First-principles data

LC-ωPBE-D3(BJ)/SMD//B3LYP-D4 predicts that the aqueous cleavage of the Ge-Ge bond of GeH(SiH3)2-GeH3 (a cluster model of SiGe) by F⁻ (3 further explicit waters, etchant at 1 mol/L, direct path with no adduct) (remark: this method missed its lab check; ωB97M-V's barriers for Ge and SiGe are far above those from measured etch rates) has an activation free energy at 25 °C (largest rise from the reactants or any earlier minimum) of 178.9 kJ/mol and a log10 k (Eyring, per bond, k in s⁻¹, 25 °C, 1 M etchant) of -18.5.
DLPNO-CCSD(T)/CBS//B3LYP-D4 plus ωB97M-V/SMD solvation gives Si–O bond cleavage in Si(OH)3-OSiH3 (a cluster model of SiO2) by HF2⁻ in aqueous solution (1 further explicit water, etchant at 1 mol/L, associative path) (remark: this method missed its lab check; with so few waters the separated reactants lie too high, so the etchant seems too reactive) an activation free energy at 25 °C (largest rise from the reactants or any earlier minimum) of 41.0 kJ/mol and a log10 k (Eyring, per bond, k in s⁻¹, 25 °C, 1 M etchant) of 5.6.